Simulation summary

PET-OMat-S+D3(BJ) (machine-learned potential) predicts that monoclinic N5Sc4Y (No. 12) has a formation energy per atom of -2.06 eV/atom.

PBE+D3 predicts that orthorhombic Al2AsInLu2 (No. 38) (remark: doubtful: it includes the strain energy of another functional's geometry) has a formation energy per atom of -0.54 eV/atom.

MACE-MPA-0 (machine-learned potential) gives orthorhombic zirconia (No. 62) a formation energy per atom of -3.40 eV/atom. In experiments on ZrO2 (baddeleyite, P21/c), the formation enthalpy is -1100.6 kJ/mol.

PET-MAD-S 1.6 (machine-learned potential) gives monoclinic Ge5STe4 (No. 8) a formation energy per atom of -0.06 eV/atom.

r2SCAN+rVV10 gives orthorhombic MoO6W (No. 31) a formation energy per atom of -2.18 eV/atom.

DFT-PBE predicts that monoclinic molybdenum diphosphide (No. 12) (remark: doubtful: it includes the strain energy of another functional's geometry) has a formation energy per atom of -0.51 eV/atom.

DFT (LDA) gives SnGe2N4 (P21/m) a formation energy per atom of -0.28 eV/atom.

PET-OMat-S (machine-learned potential) gives cubic GeNiSi (No. 216) a formation energy per atom of -0.23 eV/atom.

DFT (r2SCAN) predicts that monoclinic Ge3Si8Sn (No. 5) has a formation energy per atom of 0.06 eV/atom.

DFT (LDA) predicts that rhombohedral In2SeTe (No. 160) has a formation energy per atom of -0.39 eV/atom.

DFT (r2SCAN) predicts that orthorhombic AlGa4P5 (No. 44) has a formation energy per atom of -0.57 eV/atom.

DFT (r2SCAN) predicts that orthorhombic perovskite barium metaplumbate has a formation energy per atom of -1.92 eV/atom.